Computed values

Compound & Symmetry & System & expt. & Theory & Remark & Result \\
\hline
V9Mo & C2/m & - & - & r²SCAN-L & - & density of states within about 0.2 eV of the Fermi level 1.594 states/eV per atom \\
BaPd$_2$Ga & No. 166 & (11-20) surface plane, 13.1 Å slab & - & DFT-r2SCAN & - & density of states within about 0.2 eV of the Fermi level 0.519 states/eV per atom \\
TiZrTaSe6 & R3 & sheet, 2 layers & - & r²SCAN+D3(BJ) & - & mean distance to the nearest neighbour 2.588 Å; height between the outermost atoms 9.324 Å; mean spacing of the layers 6.170 Å \\
HfO$_2$ (hafnia) & No. 12 & (110) surface plane, 8.9 Å slab & - & DFT-HSE06 & - & surface energy 0.92 J/m2 \\
Pd$_2$Ag$_2$Al & No. 139 & neutral V$_{\mathrm{Pd}}$, 25-atom cell, chemical potentials of the pure elements & - & DFT-r2SCAN & - & formation energy 1.82 eV \\
ScCuOS & R-3m & (11-20) surface, 3.6 Å film & - & MACE-MPA-0+D3(BJ) (machine-learned potential) & - & surface energy 1.06 J/m2 \\
PtSSe & No. 12 & nanosheet, number of layers: 2 & - & DFT (LDA) & - & electron affinity 4.88 eV \\
CaGa$_2$Al$_2$ & No. 129 & (100) surface plane, 4.3 Å slab & - & r²SCAN+rVV10 & doubtful & density of states within about 0.2 eV of the Fermi level 0.348 states/eV per atom \\
Li$_2$RaSnSe$_4$ & No. 121 & (100) surface plane, 10.7 Å slab & - & DFT-PBEsol & - & ionization potential 5.91 eV \\
Al2PSb & R3m & neutral Al vacancy (next to 3 P and 1 Sb), 72-atom cell & - & DFT-HSE06 & doubtful & calculated widest gap near the Fermi level 0.597 eV; calculated gap between filled and empty levels 0.000 eV \\
Li$_4$SeO$_5$ & No. 15 & S$_{\mathrm{Se}}$, 1 out of 4 & - & DFT-HSE06 & doubtful: it includes the strain energy of another functional's geometry & substitution energy -1.75 eV \\
Cd$_4$Hg$_4$TeS$_7$ & No. 1 & - & - & DFT-HSE06 & - & volume 26.9 Å³/atom \\
NbPt$_6$Ni$_2$ & - & (100) slab, thickness ≈ 11 Å, indices referred to the ordered cell, Pd substituted for the outermost Pt & - & optB88-vdW & - & calculated band gap 0.00 eV \\
Ca$_5$Hg$_3$ & No. 69 & In$_{\mathrm{Hg}}$ (9-fold site), 1 out of 12 & - & DFT-PBEsol & - & density of states within about 0.4 eV of the Fermi level 0.904 states/eV per atom \\
Cu3Au-type Pt$_3$Sn & - & Be$_{\mathrm{Pt}}$, 8.33% Be-doped & - & DFT-HSE06 & - & density of states within about 0.4 eV of the Fermi level 0.271 states/eV per atom \\
MoB (molybdenum monoboride) & - & (100) slab, approximately 8 Å thick, with Fe on the outermost Mo sites & - & DFT-HSE06 & - & magnetic moment 0.47 μB/atom \\
Cd$_6$S$_5$Se & No. 21 & - & - & HISS & - & volume 25.6 Å³/atom \\
ZrPt6Zn5 & Cmmm & (010) surface, 12.0 Å film & - & vdW-DF2 & - & work function 5.14 eV \\
ScCuSe$_2$ & - & (110) slab, thickness ≈ 11 Å, indices referred to the ordered cell, Te substituted for the outermost Se & - & DFT-HSE06 & - & ionization potential 5.59 eV \\
Ti2In3 & P4/m & Ta substituting for Ti, 1 in 12 & - & DFT-PBEsol & - & substitution energy 0.92 eV \\
Y2PtAl6Ge4 & R-3m & neutral Ge-on-Al antisite (next to 3 Ge and 1 Pt), 52-atom cell & - & DFT-r2SCAN & - & density of states within about 0.4 eV of the Fermi level 0.254 states/eV per atom \\
Ru$_5$Sn$_7$ & No. 107 & In$_{\mathrm{Sn}}$ (site 3 of 3), 1 out of 21 & - & TASK & - & density of states within about 0.4 eV of the Fermi level 0.611 states/eV per atom \\
Nb$_2$W$_2$STe$_7$ & No. 156 & - & - & vdW-DF3-opt2 & - & density of states within about 0.4 eV of the Fermi level 0.504 states/eV per atom \\
HfTa$_2$TiSe$_8$ & - & Br$_{\mathrm{Se}}$ (site 1 of 8) in a sheet, 1 out of 32 & - & DFT-r2SCAN & - & work function 5.21 eV \\
fluorite-type PtAl2 & Fm-3m & In substituting for Pt, 1 in 16 & - & DFT-r2SCAN & - & density of states within about 0.4 eV of the Fermi level 0.351 states/eV per atom \\
Y$_3$C$_2$ & No. 166 & - & - & DFT-PBEsol & - & lowest optical phonon at the zone centre (negative if imaginary) 62.48 cm⁻¹ \\
ScCoP & P31m & neutral Co vacancy, 27-atom cell & - & PBEsol+DMFT & - & largest lasting moment of a d shell in the paramagnet 0.544 μB; largest instantaneous moment of a d shell 1.468 μB \\
YTlSeTe & No. 160 & Zr$_{\mathrm{Y}}$, 1 out of 7 & - & DFT-PBEsol & doubtful & net spin moment of the cell 0.338 μB; largest spin moment on one atom 0.099 μB \\
rhombohedral BiAlO$_3$ & - & As$_{\mathrm{Al}}$, 1 out of 8 & - & DFT-PBEsol & - & onset of strong absorption (10 per μm) 3.436 eV; reflectance at 589 nm 22.27 %; refractive index at 589 nm 2.787; extinction coefficient at 589 nm 0.009; refractive index at 193 nm 2.077; extinction coefficient at 193 nm 1.847 \\
MgYbGa4 & P-6m2 & - & - & DFT-r2SCAN & - & volume 18.9 Å³/atom \\
Ti2GaC MAX phase & P63/mmc & Si substituting for Ga, 1 in 8 & - & HSE12s & - & density of states within about 0.4 eV of the Fermi level 0.263 states/eV per atom \\
MgZnO$_2$ & No. 21 & neutral V$_{\mathrm{Zn}}$ (site 1 of 2), 24-atom host supercell & Mg0.5Zn0.5O (alloy): band gap = 4.5 eV (film) & DFT-r2SCAN & doubtful & calculated widest gap near the Fermi level 1.962 eV \\